With r2SCAN+rVV10, we obtain for an inhibitor layer of p-toluidine (bound by toluidine + OH* → C7H8N* + H2O) on amorphous SiO₂ film surface with an areal OH density of 4.1/nm² (1.45 nm² slab cell, inhibitor loading 0.7 molecules/nm²) (remark: one patch of a glass that a learned potential made; the slab has a lower form; this layer may not form) a slab E_HOMO (vacuum level = 0) of -5.72 eV and a slab CBM vs. vacuum of -1.85 eV.
With HSE06//r2SCAN+rVV10, we obtain for Si(100)-(2×1), with one H on each dimer atom, after replacing 0.8 H per nm² by Cl (1.18 nm² cell) (remark: r2SCAN+rVV10 missed its lab check on level shifts) a vacuum-referenced valence-band maximum (VBM) of the slab of -5.68 eV and a LUMO level of the slab relative to vacuum of -3.82 eV.
With r2SCAN+rVV10, we obtain for the etch step (*N)2(*NH)SiF + HF(g) → (*N)2SiF2 + *NH2 (HF breaking the Si-N back bond (to *NH), with a neighbouring group of the surface as the proton's relay) on amorphous Si₃N₄ with NH₂ and NH surface densities of 4.3 and 4.3 nm⁻² (Si center, neighbors before reaction F (1.61 Å), N (1.70 Å), N (1.78 Å) and N (1.82 Å), scission of the 1.70 Å bond, 1.16 nm² cell) (remark: one patch of a glass that a learned potential made; one site of one small amorphous model; the surface is metastable, as it has a lower form) a highest occupied level of the slab relative to the vacuum level before reaction of -4.75 eV and a vacuum-referenced lowest unoccupied eigenvalue of the slab prior to the step of -0.89 eV.